DFT results

With r²SCAN+rVV10, we obtain for Mg-doped wurtzite ZnS with Mg on 16.7% of cation sites (fully relaxed, single Zn₄₀Mg₈S₄₈ SQS) a volume per cation site of 39.75 Å³, a c/a ratio of 1.637 and a mean internal parameter u of 0.3749.

With r²SCAN+rVV10, we obtain for boron- and lanthanum-codoped wurtzite AlN, with 8.33% and 8.33% of cation sites occupied, respectively (zero pressure, single Al₄₀B₄La₄N₄₈ SQS realization, lowest switching path found with all atoms free to move independently, 48 f.u.) a volume per cation site (at the transition state) of 21.88 Å³, a c/a ratio (at the transition state) of 1.592 and a calculated band gap (at the transition state) of 2.75 eV.

With r²SCAN+rVV10, we obtain for scandium-doped HfO₂ in the polar Pca2_1 phase, Sc on 12.5% of cation sites with compensating V_O on 3.12% of O sites ((001) thin film under 0% biaxial strain, one quasirandom Hf₂₈Sc₄O₆₂ supercell) a volume per cation site of 33.08 Å³, a mean polar displacement of the anions from their fluorite sites of 0.242 Å and a mean in-plane stress (positive if tensile) of 0.0 GPa.

With r²SCAN+rVV10, we obtain for La,V co-doped antipolar orthorhombic Pbca ZrO₂ with 3.12% La and 3.12% V on the cation sites (fully relaxed, single Zr₃₀LaVO₆₄ SQS) a volume per cation site of 33.81 Å³.

Calculations on Cd-doped wurtzite ZnO with Cd on 25% of cation sites ((0001) thin film under -3% biaxial strain, one quasirandom Zn₃₆Cd₁₂O₄₈ supercell) with r²SCAN+rVV10 yield a volume per cation site of 24.63 Å³, a c/a ratio of 1.704, a mean internal parameter u of 0.3651 and a mean in-plane stress (positive if tensile) of -5.4 GPa.

With r²SCAN+rVV10, we obtain for calcium- and titanium-codoped wurtzite Al₀.₆₇Sc₀.₃₃N, with 8.33% and 8.33% of cation sites occupied, respectively (zero pressure, single Al₂₄Sc₁₆Ti₄Ca₄N₄₈ SQS realization, lowest switching path found with all atoms free to move independently, 48 f.u.) a volume per cation site (at the transition state) of 23.31 Å³, a c/a ratio (at the transition state) of 1.278 and a calculated band gap (at the transition state) of 1.20 eV.

Calculations on wurtzite AlN with Mg on 16.7% of the cation sites and Zr on 16.7% of the cation sites ((0001) film at +1% biaxial strain, one quasi-random Al32Mg8Zr8N48 cell, uniform polarization reversal through the layered hexagonal structure) with r²SCAN+rVV10 yield a volume per cation site (at the transition state) of 20.86 Å³, a c/a ratio (at the transition state) of 1.371 and a calculated band gap (at the transition state) of 0.97 eV.

Calculations on Hf₀.₅Zr₀.₅O₂ (Pca2₁) doped with Ti at 12.5% of the cation sublattice ((001) thin film under -2% biaxial strain, one quasirandom Hf₁₄Zr₁₄Ti₄O₆₄ supercell) with r²SCAN+rVV10 yield a volume per cation site of 32.01 Å³, a mean polar displacement of the anions from their fluorite sites of 0.305 Å and a mean in-plane stress (positive if tensile) of -9.4 GPa.

Calculations on lutetium-doped ZrO₂ in the polar Pca2_1 phase, Lu on 6.25% of cation sites with compensating V_O on 1.56% of O sites ((111) thin film, in-plane biaxial strain -2%, one Zr₃₀Lu₂O₆₃ quasirandom supercell, homogeneous ferroelectric switching along the polar/spacer layer-exchange path) with r²SCAN+rVV10 yield a volume per cation site (at the transition state) of 33.57 Å³ and a calculated band gap (at the transition state) of 4.02 eV.

Calculations on Al,P-codoped polar orthorhombic Hf₀.₅Zr₀.₅O₂ (Pca2₁) with 3.12% Al and 3.12% P on the cation sites (zero stress, one Hf₁₅Zr₁₅AlPO₆₄ SQS supercell, coherent switching path through the t-phase) with r²SCAN+rVV10 (remark: the tetragonal structure is distorted) yield a volume per cation site (at the transition state) of 33.45 Å³ and a calculated band gap (at the transition state) of 4.40 eV.

Calculations on polar o-phase (Pca21) Hf₀.₅Zr₀.₅O₂ containing uncompensated O vacancies at a site concentration of 1.56% ((001)-oriented film at 0% epitaxial strain, biaxial, one Hf₁₆Zr₁₆O₆₃ special quasirandom structure, uniform switching through the t-phase) with r²SCAN+rVV10 yield a volume per cation site (at the transition state) of 33.55 Å³ and a calculated band gap (at the transition state) of 1.66 eV.

With r²SCAN+rVV10, we obtain for calcium- and titanium-codoped wurtzite AlN, with 16.7% and 16.7% of cation sites occupied, respectively (0% biaxially strained (0001) film, disorder represented by a single Al₃₂Ca₈Ti₈N₄₈ SQS, concerted polarization flip through the flat-layered hexagonal structure) a volume per cation site (at the transition state) of 20.79 Å³, a c/a ratio (at the transition state) of 1.399 and a calculated band gap (at the transition state) of 0.78 eV.